Computed values

α-cristobalite SiO2(101) with 4.9 single silanols per nm², band of the O-H stretch of hydrogen-bonded OH bonded to Si (one mode per cell) at the reacting site after the step O-H* + HfCp2Cl2 → O-Hf(C5H5)2Cl* + HCl, 1.6 nm² cell
functional: rev-vdW-DF2
remark: such values missed their lab check in r2SCAN+rVV10; the product may have lower forms
wave number (harmonic): 3419 cm⁻¹

hydroxylated m-HfO₂(1̄11) with 2.3 terminal and 2.3 bridging OH groups per nm², band of the Hf-O stretch of O bonded to two Hf (one mode per cell) at the reacting site after the step O-H* + O-HfCl3* → (O)2HfCl2* + HCl (earlier: HfCl4 binds at O-H and loses Cl as HCl), 1.3 nm² per periodic cell
functional: r2SCAN+rVV10
remark: not checked against measurements; the product may have lower forms; less sure, as it couples to atoms that were held
per-cell infrared absorption intensity for light polarized normal to the surface: 21 km/mol

O vacancy near the interface of HfO₂ on SiO₂ on Si(110), 0.5 Å into the amorphous SiO2 from interface 1, the upper (110) face of Si against SiO2, total charge 0, reaction: Si-Si + H2O → Si-OH + H-Si
functional: r2SCAN+rVV10
remark: one path at one site in one model; more than one step, with one saddle converged; not checked against measurements
transition-state energy relative to the isolated neutral site and gas-phase H₂O: 2.61 eV

wurtzite aluminium nitride (P6₃mc, hexagonal), C–Ge defect pair (CN–GeAl), charge -1, spin 1/2, about Cs symmetry, nucleus: Al with 4 N at 1.88 to 1.90 Å, 5.23 Å from the atom with the most spin, mean of 2 alike
functional: DD-PBE0 on HSE06 geometries
remark: this charge is never the stable one; the isotropic part lacks core polarization
a_iso(²⁷Al): 11.6 MHz
²⁷Al dipolar hyperfine coupling b (A∥ = a_iso + 2b): 0.43 MHz

the reaction H2O* + Cl* → HCl* + OH* on Ir(111) precovered with 7.8 Cl per nm², 1.03 nm² cell
functional: RPBE//rev-vdW-DF2
remark: the barrier may be too high, as the path starts above the reactants' lowest state; the search may have missed a lower arrangement of the layer; it binds differently on the clean surface
ΔEa,app (covered − clean), with gas-phase reference states: 0.45 eV

atomic H adsorbed on Al-terminated Al3Ti(110) precovered with 11.4 C per nm², 1.4 nm² cell
functional: rev-vdW-DF2
remark: the surface itself rearranges; may include a further rebuilding of the surface
ΔΦ (after minus before adsorption): -0.05 eV
highest harmonic wavenumber of the adsorbate: 1254 cm⁻¹

hexagonal gallium(III) nitride, As–Ge defect pair (AsN–GeGa), charge +1, atom: Ge with 3 N at 1.88 Å and 1 As at 2.24 Å, part of the defect
functional: HSE06 ΔSCF on r2SCAN geometries
remark: such values missed their lab check
Ge 2p XPS chemical shift vs. Ge on the Ga site (q = +1): -0.37 eV

Cl occupying the oxygen site in underdense a-InGaZnO₄ (ρ = 5.24 g cm⁻³), on a fourfold-coordinated O site with Ga (1.86, 1.90 Å) and Zn (2.03, 2.27 Å) neighbors in the defect-free host
functional: HSE
remark: a learned potential made the glass; not checked against measurements; one site in one model; it settled at another place or with other bonds; includes a lasting rearrangement of the glass
Fermi level, counted upwards from the conduction band minimum, at which the ion takes two electrons and parts into a neutral O vacancy and a distant ion (charge +1): 0.53 eV

non-crystalline In-Ga oxide of metal composition In:Ga = 1:1, Ga atom (bonded to 4 O; to 5 O without the defect; 2.94 Å from the defect) at an O vacancy (charge +2; the missing O was bonded to 1 In and 2 Ga; nearest metals Ga at 1.7 Å, Ga at 1.8 Å, In at 2.1 Å, Ga at 2.9 Å and Ga at 3.2 Å)
functional: LAK on r2SCAN geometries
remark: such values missed their lab check; a learned potential made the glass; includes a lasting rearrangement of the glass
⁷¹Ga QCC (C_Q): 15.2 MHz

bare Cu(100) surface, surface Cu atom (bonded to 8 Cu, and to C and Mo of the adsorbate; 0.1 Å above the adsorbate-free surface's top heavy atom; one of 4 alike) beside reacted Mo(CO)6 (split into C5MoO5 (on Cu) and CO (on Cu)), surface concentration Γ = 0.99 nm⁻²
functional: PBEsol ΔSCF on r2SCAN+rVV10 geometries
remark: its lab check passed, but had no case like this; other products may be lower
Cu 2p3/2 BE (vs. EF, one-point calibration to experiment): 932.78 eV
Cu 2p3/2 core-level shift with respect to the substrate line: -0.03 eV

CH₃OH(ads) → CH₃O(ads) + H(ads) on MeCp-covered Ru(0001) (1.9 MeCp/nm²), slab cell with a surface area of 1.59 nm²
functional: r2SCAN+rVV10//rev-vdW-DF2
remark: not checked against measurements
reaction energy at infinite separation of the adsorbed species: -0.90 eV

m-phase ZrO₂ (P21/c) containing barium at 3.12% and tungsten at 3.12% of all cations, fully relaxed, single Zr₃₀BaWO₆₄ SQS
functional: HSE06 on r2SCAN+rVV10 geometries
remark: not checked against measurements
calculated E_gap (counting any defect levels): 3.5 eV

non-crystalline In-Ga oxide of metal composition In:Ga = 3:1, O atom (neighbours In at 2.22 Å (which has 5 O), In at 2.22 Å (5 O), In at 2.23 Å (5 O), In at 2.25 Å (6 O); 2.55 Å from the defect) at an O vacancy holding one H (charge +1; as H on metal; the missing O was bonded to 4 In; nearest metals In at 2.0 Å, In at 2.2 Å, In at 2.4 Å, In at 2.6 Å and In at 3.3 Å)
functional: HSE06 on r2SCAN geometries
remark: such values missed their lab check; a learned potential made the glass
¹⁷O C_Q: -2.15 MHz
asymmetry parameter η of the electric field gradient tensor: 0.64

amorphous Ga-Zn oxide (Ga:Zn = 1:5), Zn atom (bonded to 4 O; 3.91 Å from the defect) at an O vacancy (charge 0; the missing O was bonded to 1 Ga and 3 Zn; nearest metals Zn at 1.5 Å, Zn at 1.6 Å, Zn at 1.6 Å, Ga at 2.6 Å and Zn at 3.2 Å)
functional: r²SCAN
remark: not checked against measurements; a learned potential made the glass; with the core hole its sign may differ
initial-state Zn 1s binding energy relative to the average for zinc in the defect-free film: -0.07 eV
initial-state zinc 1s core-electron binding energy minus that of the same atom without the defect: 0.20 eV

Ni(CO)4 adsorbed on Ni-terminated δ-Ni2Si(100) (axes b < a < c) precovered with 3.8 Cl per nm², 1.05 nm² cell
functional: optB88-vdW//rev-vdW-DF2
remark: the same calculation in rev-vdW-DF2 missed its lab check on clean surfaces; the layer rearranges into a higher form than its reference, and a lower one may exist; it may split as it lands; an adsorbed state may be short-lived
change in adsorption energy relative to the clean surface (positive = weaker binding): 0.08 eV

indium(III) phosphide (InP) (F4̄3m, cubic), Ge substituting for P at the In core of a 90° Shockley partial, Burgers vector 1/6⟨112⟩, line along ⟨110⟩, glide plane (111), core structure: glide set, with the double-period reconstruction, one defect per 16.7 Å of line
functional: HSE06 on r2SCAN geometries
remark: not checked against measurements; includes the potential of a charged line, which depends on the cell
(+1/-1) transition level above the bulk valence band maximum for the defect at the dislocation core: 1.13 eV

SiH3CH3 adsorbed on Ru/Si-terminated CsCl-type RuSi(110) precovered with 2.1 tmm per nm², 0.97 nm² cell, tmm: trimethylenemethane
functional: rev-vdW-DF2
remark: this method missed its lab check on clean surfaces; it may split as it lands
Ead (negative = bound): -1.53 eV
change in adsorption energy relative to the clean surface (positive = weaker binding): 0.12 eV

coherent, periodic (001) multilayer of perovskite-phase SrTiO₃ and SrZrO₃, 3/1 cation-layer sequence, fully relaxed, Pc symmetry, pseudocubic axes ordered a ≤ b
functional: DFT-LDA
remark: not checked against measurements; the cell is polar, so this may be a frozen ferroelectric's response; its symmetry isn't settled; omits the quantum motion that keeps real SrTiO3 non-polar
ionic polarization P_ion (nominal charges): 10.6 μC/cm²

near-interfacial Ti atom occupying one Si site in a stack of SiO₂ on the polar planes of 4H-SiC, within the 4H-SiC layer, 1.3 Å from its C-polar (0001̄) face adjoining SiO₂ at interface 2, site bonded to 4 C
functional: HISS
remark: one site in one model; includes a wider rearrangement of the stack
disproportionation energy U_eff for 2 D^q → D^(q+1) + D^(q−1), q = +1: 1.42 eV

ditantalum carbide (Ta₂C) (P3̄m1, trigonal)
functional: r²SCAN
mean Bader charge on carbon: -2.00 e

hydrogen-terminated Si(001)-2×1 surface with an in-plane strain of −3.0%, neutral Ga atom on Si's site, A_cell = 2.22 nm²
functional: HSE06-D3(BJ)//r2SCAN+rVV10
remark: its electronic state is in doubt; its k-points omit Γ, so the gap may be too wide
calculated Eg of the slab (surface states included), Ga in the sixth atomic layer: 0.20 eV
highest occupied level of the slab (with Ga in the sixth atomic layer, relative to vacuum): -5.02 eV
lowest unoccupied level of the slab (with Ga in the sixth atomic layer, relative to vacuum): -4.82 eV
calculated gap of the thin slab with its surface states (with Ga in the ninth atomic layer): 0.19 eV
highest occupied level of the slab (with Ga in the ninth atomic layer, relative to vacuum): -5.00 eV
lowest unoccupied level of the slab (with Ga in the ninth atomic layer, relative to vacuum): -4.81 eV

W(001)/orthorhombic Hf₀.₅Zr₀.₅O₂/W(001) stack with 6.0 extra O atoms per nm², Zr atom (bonded to 6 O at 2.04 to 2.25 Å; 3.4 Å from the defect's centre; 3.1 Å into the orthorhombic Hf0.5Zr0.5O2 from the electrode's outer plane that the polarization points towards) at C on O's site (in the electrode's outer plane that the polarization points towards) in a stack
functional: PBEsol ΔSCF on r2SCAN geometries
remark: atoms' shifts narrowly missed their lab check; one small model of the interface; the stack has a lower, rebuilt form; atoms move off their sites; without the defect, a final state screened by an electron from the metal, up to 1 eV under the poorly screened one; a final state screened by an electron from the metal, up to 1 eV under the poorly screened one
Zr 3d binding energy shift with respect to the same atom without the defect: 0.10 eV
Zr 3d core-level shift in the initial-state approximation, with respect to the same atom in the absence of the defect: 0.41 eV
ΔEB^final(Zr 3d), screening term only, vs. the same atom without the defect: -0.31 eV

substitutionally Ga-doped Σ9 (221)[11̄0] symmetric tilt boundary in fcc Ag, 0 K tensile test normal to the grain boundary with no lateral cell relaxation, one Ga atom for every 0.51 nm² of boundary, 80-site bicrystal model measuring 5.8 Å in its narrowest direction with a boundary every 14 Å, original gauge length for strain taken as the clean bicrystal's length
functional: r²SCAN
remark: not fully relaxed
maximum void radius (center to nearest nucleus) at 18% strain: 3.3 Å
maximum lateral displacement between neighbouring atoms at 18% strain: 2.4 Å

diamond (carbon), C–H defect pair (Cᵢ–Hᵢ), charge 0, Cs symmetry, local vibrational mode: the 7th highest of 7, mostly of atoms other than the defect's H and C
functional: r²SCAN
¹²C→¹³C isotope shift of the harmonic frequency for the defect's C atom: -1.4 cm⁻¹